crystal  space group  system  functional  remark  result  measured
B-diniobium pentoxide  C2/c  +2% uniaxial strain along [010]  GGA-PBEsol  -  direction-averaged hole mass m_h (harmonic mean) 2.742 m0  -
ordered ZnIn0.5Ga1.5O4  R-3m  -  GGA-PBEsol  doubtful  direction-averaged hole mass m_h (harmonic mean) 1.806 m0  -
ordered ZnSe0.5Te0.5  P3m1  -  GGA-PBE  -  direction-averaged hole mass m_h (harmonic mean) 0.203 m0; G_VRH 23.91 GPa; Young's modulus (Voigt–Reuss–Hill average) 61.71 GPa; elastic constant C11 82.62 GPa; elastic constant C12 35.57 GPa  -
ordered ScIn0.5Al0.5O3  P-6m2  -  GGA-PBEsol  -  direction-averaged hole mass m_h (harmonic mean) 1.277 m0  -
lithium niobate-type zinc metagermanate  -  +2% biaxial strain in the (10-10) plane  GGA-PBEsol  -  direction-averaged hole mass m_h (harmonic mean) 2.260 m0; E_strained − E_unstrained 7.534 meV per atom; mean biaxial stress (tension positive) 6.811 GPa  -
lithium calcium orthosilicate (Li2CaSiO4)  P3121  -  GGA-PBEsol  -  direction-averaged hole mass m_h (harmonic mean) 3.883 m0  -
Na3Co3GeO8  P2/m  -  PBEsol+U  -  direction-averaged hole mass m_h (harmonic mean) 3.129 m0  -
KCr3O8  C2/m  +1% uniaxial strain along [001]  GGA-PBE  doubtful  direction-averaged hole mass m_h (harmonic mean) 2.571 m0  -
Sn2BiTaO6  Pmm2  -  rev-vdW-DF2  doubtful  direction-averaged hole mass m_h (harmonic mean) 2.104 m0  -
Sc3InAl2N6  Cm  +0.75% biaxial strain in the (001) plane  GGA-PBE  doubtful  direction-averaged hole mass m_h (harmonic mean) 0.630 m0  -
BaFCl  P4/nmm  +2.25% biaxial strain in the (001) plane, other dimensions held  GGA-PBEsol  -  direction-averaged hole mass m_h (harmonic mean) 1.551 m0; mean biaxial stress (tension positive) 2.101 GPa  -
KScSn2O6  P4/mmm  -  SCAN  -  direction-averaged hole mass m_h (harmonic mean) 1.505 m0  -
MgCd5Se3Te3  P3m1  +1% uniaxial strain along [0001]  GGA-PBEsol  doubtful: the gap is so narrow that the bands may be inverted  direction-averaged hole mass m_h (harmonic mean) 0.171 m0  -
Ge2N2O  Cmc21  +3% biaxial strain in the (001) plane  mBJ  doubtful  direction-averaged hole mass m_h (harmonic mean) 2.683 m0  -
HfSi5N8  R-3m  -  GGA-PBE  -  direction-averaged hole mass m_h (harmonic mean) 0.616 m0  -
ordered In0.5Al0.5Sb  R3m  -1% uniaxial strain along [0001]  GGA-PBEsol  doubtful: the gap is so narrow that the bands may be inverted  direction-averaged hole mass m_h (harmonic mean) 0.043 m0  -
MoSeTe  R3m  -  PBE+D3(BJ)  -  direction-averaged hole mass m_h (harmonic mean) 1.061 m0  -
PX-phase lead(II) titanate  -  +1% uniaxial strain along [001]  GGA-PBE  -  direction-averaged hole mass m_h (harmonic mean) 1.199 m0; E_strained − E_unstrained 0.638 meV per atom; applied uniaxial stress (σ > 0 for tension) 1.369 GPa  -
Mg3F2Br4  I4/mmm  +2.4% biaxial strain in the (001) plane  GLLB-SC  -  direction-averaged hole mass m_h (harmonic mean) 1.497 m0  -
trigonal Se  P3121  +1% biaxial strain in the (0001) plane  rVV10  -  direction-averaged hole mass m_h (harmonic mean) 0.319 m0; E_strained − E_unstrained 0.501 meV per atom; mean biaxial stress (tension positive) 0.294 GPa  unstrained Se (trigonal, P3121): hole mass 1.4 m_e (density-of-states)
ordered MgGa0.5Al1.5O4  C2/m  -  PBEsol+D3  doubtful  direction-averaged hole mass m_h (harmonic mean) 1.061 m0  -
CuAlC2O6  R-3  -  r²SCAN  doubtful  direction-averaged hole mass m_h (harmonic mean) 6.806 m0  -
germanium(II) fluoride (GeF2)  P212121  -4.5% biaxial strain in the (100) plane  LDA  -  direction-averaged hole mass m_h (harmonic mean) 2.232 m0; E_strained − E_unstrained 6.610 meV per atom; mean biaxial stress (tension positive) -1.305 GPa  -
ordered Sc1.5Al1.5YN4  Cm  -  SCAN  -  direction-averaged hole mass m_h (harmonic mean) 1.030 m0  -
Hf2ZrSiO8  I-4m2  -  RPBE  -  direction-averaged hole mass m_h (harmonic mean) 2.829 m0  -
SnGeSi2O8  Imm2  +1% biaxial strain in the (010) plane  GGA-PBEsol  -  direction-averaged hole mass m_h (harmonic mean) 1.294 m0; E_strained − E_unstrained 3.987 meV per atom; mean biaxial stress (tension positive) 6.667 GPa  -
Mg3Zn3SSe5  Cm  +2.25% biaxial strain in the (001) plane, other dimensions held  GGA-PBE  -  direction-averaged hole mass m_h (harmonic mean) 0.381 m0; E_strained − E_unstrained 8.563 meV per atom; mean biaxial stress (tension positive) 2.459 GPa  -
Al2Ge4O11  P-1  +1% uniaxial strain along [010]  rev-vdW-DF2  -  direction-averaged hole mass m_h (harmonic mean) 3.258 m0; E_strained − E_unstrained 0.372 meV per atom; applied uniaxial stress (σ > 0 for tension) 0.979 GPa  -
ordered In0.5Al0.5P  P-4m2  -  LDA (VWN)  -  direction-averaged hole mass m_h (harmonic mean) 0.221 m0  -
HfZrS2Se2  P3m1  +2.4% biaxial strain in the (0001) plane, other dimensions held  GLLB-SC  -  direction-averaged hole mass m_h (harmonic mean) 0.681 m0  -
silicon(IV) oxide (SiO2)  Pna21  +2.4% uniaxial strain along [001]  GGA-PBEsol  doubtful  direction-averaged hole mass m_h (harmonic mean) 3.221 m0  -
B2NP  P-6m2  -  GFN1-xTB (tight binding)  doubtful: it relaxed to a cell whose proportions differ from the given one's by over 8%  direction-averaged hole mass m_h (harmonic mean) 0.206 m0  -